Simulation summary

BaNd2Fe2O7 in P42/mnm was studied in r2SCAN+U (remark: 4f moments left out), where its net spin moment equals 0.00 Bohr magnetons per atom.

KAsSeS in P1 was studied in rev-vdW-DF2, where its mean atomic volume equals 28.7 Å^3/atom.

Within DFT (PBE), CrSeF in I41md is found to have a largest local moment of 2.66 μ_B, a saturation magnetisation μ_0M_s of 0.61 T and an energy gain of the FM state over the most stable alternative spin configuration of 35 meV per magnetic atom.

MgVO4H2 in P2/c was studied in r2SCAN+D3, where its calculated band gap equals 0.21 eV.